second transition state in the aqueous cleavage of the Si-O bond of SiF3-OB(OH)3⁻ (a cluster model of borosilicate glass) by OH⁻, 3 further explicit waters, etchant at 1 mol/L, associative path; at this point: Si-O forms by B3LYP-D4/C-PCM (remark: continuum solvation is poor at so high a charge) → Si–O_LG distance (LG: leaving group) 1.676 Å, absolute value of the imaginary frequency 90 cm-1, silicon–oxygen separation along the forming bond 2.485 Å, angle between the incoming and leaving groups at the reaction center 86 deg
CuAl2 (I4/mcm), free-standing 0.8 nm thick (100) film, 8 atomic layers, both faces Al-terminated and cut 1.09 Å above the next Al layer, with 3.5 F atoms/nm² adsorbed in an ordered layer on the top face, 300 K, current along [010] by RPBE on rescaled r2SCAN geometries (remark: not checked against measurements) → G_ball/W (ΔE_F = -0.2 eV) 8.00 G₀/nm, G_ball/W (ΔE_F = -0.1 eV) 7.87 G₀/nm, G_ball/W (ΔE_F = +0.1 eV) 8.01 G₀/nm, G_ball/W (ΔE_F = +0.2 eV) 7.45 G₀/nm
Si, defect pair of substitutional boron and an interstitial iron atom, charge +1, spin 2, about Cs symmetry, nucleus: Si with 1 B at 2.14 Å, 3 Si at 2.37 to 2.45 Å and 1 Fe at 2.64 Å, 2.64 Å from the atom with the most spin by r2SCAN on HSE06 geometries → ∫(ρ↑ − ρ↓) dV over the atom's Voronoi cell 0.013 electrons
SrTiO₃ (perovskite, 8 f.u. cell, 4 Ca in place of Sr), one quasi-random cell, (110) film clamped to the lattice of SrRuO3, space group Pm, pseudocubic axes a ≤ b by LDA (remark: not checked against measurements; functionals give different space groups; for one orientation of the dopants) → unit cell parameter a 3.803 Å, unit-cell edge length b 3.859 Å, c-axis length 3.864 Å, volume per f.u. 56.70 Å3
RuSi (#221), freestanding 1.24 nm (110) film, number of atomic layers: 6, T: 300 K, transport axis: [001] by r2SCAN (remark: not checked against measurements) → G_ball/W (ΔE_F = -0.2 eV) 12.1 G₀/nm, G_ball/W (ΔE_F = -0.1 eV) 11.9 G₀/nm, G_ball/W (ΔE_F = +0.1 eV) 11.5 G₀/nm, G_ball/W (ΔE_F = +0.2 eV) 11.2 G₀/nm
Fe (#229), under [100] uniaxial tensile stress by PBEsol → magnetic moment per 1-atom cell at 22.5% tensile strain 2.28 μ_B
Cl-terminated Ge(110), reaction GeH4(g) + Cl* → GeH3* + HCl(g) (exchange with a surface group; the two bonds swap partners) at a surface Ge atom, surface cell area 1.36 nm² by HSE06-D3(BJ)//r2SCAN+rVV10 (remark: not checked against measurements; includes the strain of a crowded layer) → pre-reaction adsorption energy, negative when bound -0.18 eV, reaction energy from separated reactants to separated products -0.09 eV
hydrogenated amorphous silicon carbonitride (a-SiCN:H, 21 at.% H, Si₄₆N₃₂C₂₆H₂₈ cell), reaction Si-H + NH3 → Si-NH2 + H2 of one molecule with one Si-H bond, at one 1.49 Å bond picked for a low transition state, with the attacked Si bonded to 1 H and 3 C, and the leaving H to 1 Si, in the product by r2SCAN+rVV10 (remark: the glass is a bond-switching model) → q_Bader(attacked Si) 2.86 e, Bader effective charge of the N atom originating from the molecule -1.67 e